Calculated properties

HSE06 on r2SCAN geometries gives heavily doped Ge (Fd-3m) with Be substituting for 1.56% of the host atoms (6.8×10²⁰ cm⁻³) (periodic array of neutral dopants, at the undoped r2SCAN lattice, no spin-orbit coupling, conduction band edge taken at L) (remark: not checked against measurements) a Fermi level below the valence band edge (undoped host with as many holes in rigid bands) of 0.489 eV and a density of states at the Fermi level (undoped host with as many holes in rigid bands) of 4.7e+21 per eV per cm³.
HSE06 on r2SCAN geometries predicts that heavily doped BAs (F-43m) with 1.56% substitution of As by Ge ([Ge] = 5.7×10²⁰ cm⁻³) (periodic array of neutral dopants, at the undoped r2SCAN lattice, no spin-orbit coupling) (remark: not checked against measurements) has a Fermi level below the valence band edge (undoped host with as many holes in rigid bands) of 0.248 eV and a density of states at the Fermi level (undoped host with as many holes in rigid bands) of 3.6e+21 per eV per cm³.
TASK on r2SCAN+rVV10 geometries predicts that 2H-MoTe2 (P63/mmc) with Nb on 2% of the Mo sites (2.6×10²⁰ cm⁻³) (bulk layered crystal, periodic array of neutral dopants, at the undoped r2SCAN+rVV10 lattice, no spin-orbit coupling) (remark: not checked against measurements; the sampled k-points may miss some valleys) has a Fermi level below the valence band edge (undoped host with as many holes in jellium) of 0.090 eV.
r2SCAN meta-GGA predicts that heavily doped CdTe (F-43m) with 3.12% substitution of Cd by Li ([Li] = 4.5×10²⁰ cm⁻³) (periodic array of neutral dopants, at the undoped r2SCAN+rVV10 lattice, no spin-orbit coupling) (remark: not checked against measurements) has a Fermi level below the valence band edge (undoped host with as many holes in rigid bands) of 0.126 eV and a density of states at the Fermi level (undoped host with as many holes in rigid bands) of 5.4e+21 per eV per cm³.
LAK on r2SCAN geometries gives F-43m AlSb with [Mg_Al] = 1.1×10²¹ cm⁻³ (6.25% of Al sites) (periodic array of neutral dopants, at the undoped r2SCAN+rVV10 lattice, no spin-orbit coupling) (remark: not checked against measurements) a Fermi level below the valence band edge (undoped host with as many holes in jellium) of 0.280 eV.